Crystal & Symmetry & Theory & Bulk modulus K [GPa] \\
\hline
SnSiO4 & C2 & GGA-PBE & 18 \\
Ga$_{3}$Al$_{3}$As$_{3}$Sb$_{2}$P & P31m, trigonal & GGA-PBEsol & 67 \\
Co$_{6}$MoSi$_{6}$ (cobalt molybdenum silicide) & P6/mmm, hexagonal & GGA-PBE & 219 \\
RuPdSi$_{4}$ (ruthenium palladium silicide) & R-3m, rhombohedral & PET-OMat-S (machine-learned potential) & 146 \\
Al$_{5}$GaAs$_{4}$Sb$_{2}$ & Cm, monoclinic & PET-OMat-S (machine-learned potential) & 59 \\
ZnHgTe2 & P-4m2 & RPBE & 37 \\
Cu6AlSn & Pmm2 & GGA-PBE & 120 \\
Ag$_{2}$CuSn intermetallic & Pmn2$_{1}$, orthorhombic & PET-OMat-S (machine-learned potential) & 81 \\
GaB3P4 & P-43m & DFT-LDA & 143 \\
YCoNi$_{3}$B (yttrium cobalt nickel boride) & C222, orthorhombic & SevenNet-l3i5 (machine-learned potential) & 159 \\
WSiC$_{2}$ & P6$_{3}$mc, hexagonal & DFT-LDA & 244 \\
Hf$_{2}$CO & R-3m, rhombohedral & GGA-PBE & 205 \\